Computed values

formula  system  theory  remark  result
amorphous InGaZnO4  O atom (neighbours Ga at 1.85 Å (which has 4 O), Zn at 1.96 Å (4 O), Zn at 2.03 Å (4 O), In at 2.35 Å (6 O)), defect-free, quenched sample 3, 1 eV broadening, energy scale calibrated to ZnO's measured peak  r²SCAN with a full core hole  not checked against measurements; a learned potential made the glass  peak cross-section of the O K-edge absorption (1st of 3 peaks) 1.05 Mb; peak cross-section of the O K-edge absorption (2nd of 3 peaks) 1.16 Mb; peak cross-section of the O K-edge absorption (3rd of 3 peaks) 0.33 Mb
BC adsorbed on Si-terminated PtSi(011) (axes b < a < c)  -  r²SCAN+rVV10//rev-vdW-DF2  the same calculation in rev-vdW-DF2 missed its lab check; the surface itself rearranges  formation energy (against BH3(g), CH4(g) and H2(g)) 2.52 eV
Ru-decorated Σ5 (310)[001] symmetric tilt GB in face-centred cubic Rh  substitutional at Rh site, 4.38 solute atoms/nm²  PBEsol + Landauer transport  the same calculation in r2SCAN missed its lab check on pure metals' clean boundaries; may not be converged  specific resistance added to the clean boundary's 0.047 fΩ m²; specific resistance 0.591 fΩ m²; mean electron reflection probability 58.1 %; Landauer conductance per area 0.9837 ×10¹⁵ S/m²
ZnEt2 adsorbed on fluorinated β-Ga2O3(010), with 2.9 terminal F and 8.7 bridging F per nm²  coverage 0.73 per nm², reacted: split into ZnC2H5 (on F) and C2H5 (on Ga), 1 Zn-C bond opened  HSE06-D3//r²SCAN+rVV10  not checked against measurements; the surface is metastable, as it has a lower form; other products may be lower  reactive adsorption energy from the gas (negative if exothermic) -2.63 eV
OH-terminated amorphous HfO2 (6.7 OH nm⁻²)  dichlorobis(cyclopentadienyl)hafnium adsorbed on a full inhibitor layer of acetylacetone (enol) (bound by Hacac + OH* → C5H7O2* + H2O; 3.3 per nm²), less one molecule per cell,, lateral cell area 1.19 nm², under 10 Pa of gas  transition-state theory on HSE06-D3(BJ)//r²SCAN+rVV10  not checked against measurements; one patch of a glass that a learned potential made; with estimated vibrations  log10 of the equilibrium fractional coverage by the intact molecule, ignoring reactions (250 °C) -7.3
reaction Mo(EtCp)2* + O* → Mo(EtCp)* + cyclo[C(CH2CH3)(O)CHCHCHCH]* on Mo(110)  -  r²SCAN+rVV10//rev-vdW-DF2  the same calculation in rev-vdW-DF2 missed its lab check; the saddle is only one stage's, and another may be higher; a lower path, on which other bonds change too, may exist; DFT didn't follow the whole path  activation barrier from the separately adsorbed reactants 3.04 eV
two-atom system of uncharged Mn and Au in free space  lowest-energy spin-unrestricted solution found  scalar-relativistic LDA  unlike r2SCAN's  net number of unpaired spins (0.5 Å apart) 0.00; net number of unpaired spins (1.3 Å apart) 2; net number of unpaired spins (1.6 Å apart) 4
amorphous In-Ga oxide (In:Ga = 1:2)  Ga atom (neighbours O at 1.83, 1.85, 1.94 and 2.15 Å; H at 1.67 Å; nearest metal Ga at 2.90 Å; 1.64 Å from the defect) at an O vacancy holding two H (charge 0; as two H on metals; the missing O was bonded to 4 Ga; nearest metals Ga at 1.6 Å, Ga at 2.1 Å, Ga at 2.3 Å, Ga at 2.3 Å and Ga at 3.2 Å)  r²SCAN ΔSCF  not checked against measurements; a learned potential made the glass  core-level Ga 2p binding-energy shift (relative to its element's mean in the defect-free film) -0.16 eV